Computed values

* monoclinic (P21/c) Hf0.5Zr0.5O2 with N on 3.12% of the anion sites and compensating vacancies on 1.56% of the O sites, clamped to the polar phase's (001) plane at +2% biaxial strain, in its own lowest orientation, one quasi-random Hf16Zr16O61N2 cell: r²SCAN+rVV10 density ρ 7.916 g cm⁻³, effective polar-mode frequency 350 1/cm
* amorphous ternary oxide containing indium and gallium in a mole ratio of 1 to 5, In atom (neighbours O at 2.07, 2.12, 2.13, 2.14, 2.26 and 2.64 Å; nearest metal Ga at 3.03 Å; 2.43 Å from the defect) at interstitial H (charge +1; as a hydroxyl; nearest metals In at 2.4 Å, Ga at 2.5 Å, In at 2.6 Å, Ga at 3.0 Å and Ga at 3.4 Å): LAK on r²SCAN geometries (remark: such values missed their lab check, which had only other elements; a learned potential made the glass) ¹¹⁵In nuclear quadrupole coupling constant (C_Q) 355 MHz, EFG tensor asymmetry 0.24
* HfO₂:Ti (Pca2₁, Ti on 6.25% of cation sites), biaxially strained (-2%) (001) film, single Hf₃₀Ti₂O₆₄ SQS, coherent polarization reversal by exchange of the polar and nonpolar spacer layers: r²SCAN+rVV10 (remark: not checked against measurements) ferroelectric switching barrier 91.0 meV per formula unit, energy offset of the reversed-polarization state from the starting state, without dopant migration 0.0 meV per formula unit, half the switched polarization along c 61.5 μC/cm²
* gas-phase reaction ReCp(CO)2(SMe2) → ReCp(CO)(SMe2) + CO: a collision-limit estimate on ωB97M(2)//PBE0-D3(BJ) (remark: not checked against measurements) upper limit of log10 k∞ (k∞ in s⁻¹) at 200 °C -12.0, upper limit of log10 k∞ (k∞ in s⁻¹) at 300 °C -6.7, upper limit of log10 k∞ (k∞ in s⁻¹) at 400 °C -3.0
* the reactant complex of the gas-phase protolysis WCl5 + HCOOH → W(HCOO)Cl4 + HCl, doublet: ωB97X-D3(BJ) W–Cl separation for the bond that undergoes scission in the reaction 2.40 angstrom, W-Cl Mayer bond order (bond broken by the reaction) 0.83, H–O separation for the bond that undergoes scission in the reaction 1.00 angstrom, H-O Mayer bond order (bond broken by the reaction) 0.85, W-O internuclear distance for the bond formed in going from reactants to products 2.22 angstrom, Mayer bond order of the new W–O bond made by the reaction 0.37
* beta-Si₃N₄, Sb substituting for N (Sb_{N}), N site with 3 Si ligands, mean bond length 1.74 Å, net spin moment 0 μB when the charge is +4 and 1 μB when it is +3: DD-r²SCAN (remark: it has rearranged away from the named sites; an unsure charge correction) (+4/+3) thermodynamic transition level above the valence band edge 0.45 eV, (+4/+3) thermodynamic transition level below the conduction band edge 6.50 eV
* reaction Ru(acac)3* → Ru(CH3C(O)CC(CH3)O)(acac)2* + H* on Ru/Si-terminated CsCl-type RuSi(110), acac: acetylacetonate: harmonic transition-state theory on r²SCAN+rVV10//rev-vdW-DF2 (remark: the same calculation in rev-vdW-DF2 missed its lab check on barriers; the barrier may be too low, as DFT didn't follow the whole path) log10(k_f/s⁻¹) at 200 °C 5.4, log10(k_f/s⁻¹) at 300 °C 6.9, log10(k_f/s⁻¹) at 400 °C 8.0, log10(k_rev/s⁻¹) at 300 °C, per site at unit coverages -6.6, log₁₀ of the surface reaction probability per collision from the gas phase at 300 °C -4.1
* second intermediate in the aqueous cleavage of the Ti-O bond of Ti(OH)3-OTi(OH)3 (a cluster model of TiO2) by H2O2 (keeping its O-O bond), 3 further explicit waters, etchant at 1 mol/L, a path on which the metal first binds the new group; at this point: with the bond whole and a new group other than water on the metal: B3LYP-D4/C-PCM d(Ti–O) for the bond to the leaving group 1.834 angstrom
* transition state of the gas-phase silylation Rh(C2H4)2(acac) + Si2H6 → Rh(C2H4)2(SiH3) + SiH3OC(CH3)(CHC(CH3)(O)), singlet path, step 1 of 2; acac: acetylacetonate: ωB97X-D3(BJ) imag. freq. (abs. value) 152 1/cm, Rh–Si distance for the extra bond between the two reactants 2.87 angstrom, order of the additional rhodium-silicon bond between the two reacting species from Mayer analysis 0.21, Hirshfeld charge of the first reactant fragment 0.14 e
* an adlayer of WCp on Si-terminated tetragonal WSi2(112), 1.66 nm² cell: RPBE//rev-vdW-DF2 (remark: not checked against measurements; a forced packing, past saturation) mean energy of formation per adsorbate from W(s), CH₄(g) and H₂(g) at 4.8 per nm² 6.83 eV
* non-crystalline SiO₂ carrying 4.1 OH per nm² of surface, C atom (in C11H24N3Zr; bonded to 3 H and N; C-N 1.47 Å; one of 4 alike) of reacted ZrCp(NMe2)3 (turned into C11H24N3Zr (with H from the slab, on O)), adsorbate coverage of 0.69 per nm²: HSE06 ΔSCF on r²SCAN+rVV10 geometries (remark: not checked against measurements; one small patch, and a learned potential made the glass; the surface is metastable, as it has a lower form; other products may be lower) carbon 1s binding energy minus that of carbon bonded to 3 hydrogen atoms and one nitrogen atom in gaseous ZrCp(NMe2)3 -0.08 eV
* the gas-phase reaction BCl3(SMe2) → BCl3 + Me2S: a collision-limit estimate on PBE0-D3(BJ) (remark: not checked against measurements) upper limit of log10 k∞ (k∞ in s⁻¹) at 200 °C 10.2, upper limit of log10 k∞ (k∞ in s⁻¹) at 300 °C 11.5, upper limit of log10 k∞ (k∞ in s⁻¹) at 400 °C 12.5
* electron-impact dissociative attachment of CFCl gas forming CF and Cl⁻: ωB97M-V//ωB97X-D3(BJ) (remark: not checked against measurements) thermodynamic threshold energy at 0 K -0.12 eV
* bare (110)-oriented molybdenum surface, F atom (in F3W; bonded to W) of the adsorbed product of the step WF4* → WF3* + F* (earlier: WF6 dissociates at its bond to F, then the fragment gives F to the face), adsorbate coverage of 0.89 per nm²: r²SCAN on r²SCAN+rVV10 geometries (remark: the product may have lower forms) Bader atomic charge q(F) in the electronic ground state -0.65 e, atoms-in-molecules (AIM) charge on F with the core vacancy present and its charge counted 0.01 e, ΔN_Bader of the adsorbate (core-hole state minus ground state, overestimates charge transfer) 0.92
* O vacancy in amorphous HfO₂ stack with Pt(111) electrodes, site coordinated to 2 Hf and 1 Pt, 2.1 Å from the electrode's surface plane at interface 2, 9.9×10¹³ cm⁻²: HSE (remark: one site in one model; run without spin) number of electrons donated to the metal gate by the defect, Bader partitioning 0.93
* the second transition state in the aqueous cleavage of the Ge-O bond of Ge(GeH3)3-OH (a cluster model of germanium) by HF with H3O⁺, 3 further explicit waters, etchant at 1 mol/L, its parts already together, associative path; at this point: Ge-O breaks and H transfer: B3LYP-D4/C-PCM d(Ge–O) for the bond to the leaving group 2.507 angstrom, unsigned wavenumber of the imaginary mode 239 1/cm